Calculations on Y2C3N6 (space group C2/m) with vdW-DF-C09 yield a mean electron mass of 0.75 m_e. Calculations on ordered Zn0.2Hg0.8S0.2Se0.2Te0.6 (space group Cm) with DFT (PBEsol) yield a lowest optical phonon at the zone centre (negative if imaginary) of 16.01 cm⁻¹.